| crystal | symmetry | system | theory | result |
|---|---|---|---|---|
| Pd2Pt7GaSb2 | Cmmm | 121Sb nuclear gamma resonance (NGR) spectrum | DFT (r2SCAN) | Sb isomer shift relative to InSb -0.36 mm/s; e²qQ for Sb -2.50 mm/s; V_zz(Sb) 5.70 ×10²¹ V/m²; η_Q(Sb) 0.27 |
| TiNbSbO6 | P-1 | 121Sb Mössbauer spectrum | DFT (r2SCAN) | Sb isomer shift relative to InSb -5.23 mm/s; e²qQ for Sb 15.53 mm/s; V_zz(Sb) -35.4 ×10²¹ V/m²; η_Q(Sb) 0.35 |
| SbNS | P21/c | 121Sb nuclear gamma resonance (NGR) spectrum | r2SCAN+rVV10 | Sb isomer shift relative to InSb -3.61 mm/s; e²qQ for Sb 13.65 mm/s; V_zz(Sb) -31.1 ×10²¹ V/m²; η_Q(Sb) 0.64 |
| La2Cd2SbPO2 | P4mm | 121Sb Mössbauer spectrum | DFT (r2SCAN) | Sb isomer shift relative to InSb 0.37 mm/s; e²qQ for Sb -6.47 mm/s; V_zz(Sb) 14.8 ×10²¹ V/m²; η_Q(Sb) 0.00 |
| BaSbO2Cl | Cmcm | 121Sb nuclear gamma resonance (NGR) spectrum | DFT (r2SCAN) | Sb isomer shift relative to InSb -2.45 mm/s; e²qQ for Sb 13.23 mm/s; V_zz(Sb) -30.2 ×10²¹ V/m²; η_Q(Sb) 0.27 |
| Ba5RhSb2 | Pbam | 121Sb nuclear gamma resonance (NGR) spectrum | r2SCAN+rVV10 | Sb isomer shift relative to InSb 1.18 mm/s; e²qQ for Sb -2.14 mm/s; V_zz(Sb) 4.89 ×10²¹ V/m²; η_Q(Sb) 0.09 |
| Sc7Sb | Fm-3m | 121Sb nuclear gamma resonance (NGR) spectrum | DFT (r2SCAN) | Sb isomer shift relative to InSb 1.67 mm/s; e²qQ for Sb 0.00 mm/s |
| Au4SiSb | P-1 | 121Sb nuclear gamma resonance (NGR) spectrum | DFT (r2SCAN) | Sb isomer shift relative to InSb -2.68 mm/s; e²qQ for Sb -6.57 mm/s; V_zz(Sb) 15.0 ×10²¹ V/m²; η_Q(Sb) 0.71 |
| double perovskite Ba2ScSbO6 | - | 121Sb nuclear gamma resonance (NGR) spectrum | DFT (r2SCAN) | Sb isomer shift relative to InSb 8.38 mm/s; e²qQ for Sb 0.00 mm/s |
| Cs2NaSbBr6 | Fm-3m | 121Sb nuclear gamma resonance (NGR) spectrum | r2SCAN+rVV10 | Sb isomer shift relative to InSb -9.98 mm/s; e²qQ for Sb 0.00 mm/s |
| Pt5CdSb | P4/mmm | 121Sb Mössbauer spectrum | DFT (r2SCAN) | Sb isomer shift relative to InSb 2.69 mm/s; e²qQ for Sb 0.87 mm/s; V_zz(Sb) -1.98 ×10²¹ V/m²; η_Q(Sb) 0.00 |
| Pd6AlSb2 | P-62m | 121Sb nuclear gamma resonance (NGR) spectrum | DFT (r2SCAN) | Sb isomer shift relative to InSb 1.00 mm/s; e²qQ for Sb -6.02 mm/s; V_zz(Sb) 13.7 ×10²¹ V/m²; η_Q(Sb) 0.00 |
| Ti5AlSb2 | I4/mcm | 121Sb nuclear gamma resonance (NGR) spectrum | DFT (r2SCAN) | Sb isomer shift relative to InSb 2.25 mm/s; e²qQ for Sb -5.39 mm/s; V_zz(Sb) 12.3 ×10²¹ V/m²; η_Q(Sb) 0.84 |
| Ba2ZnBiSb | Cmc21 | 121Sb Mössbauer spectrum | r2SCAN+rVV10 | Sb isomer shift relative to InSb 0.76 mm/s; e²qQ for Sb 9.37 mm/s; V_zz(Sb) 21.4 ×10²¹ V/m²; η_Q(Sb) 0.97 |
| MnPd6Sb | P4/mmm | 121Sb nuclear gamma resonance (NGR) spectrum | DFT (r2SCAN) | Sb isomer shift relative to InSb 0.55 mm/s; e²qQ for Sb 0.08 mm/s; V_zz(Sb) -0.185 ×10²¹ V/m²; η_Q(Sb) 0.29 |
| MnSb2F12 | P-1 | 121Sb nuclear gamma resonance (NGR) spectrum | r2SCAN+rVV10 | Sb isomer shift relative to InSb 9.70 mm/s; e²qQ for Sb -2.09 mm/s; V_zz(Sb) 4.76 ×10²¹ V/m²; η_Q(Sb) 0.22 |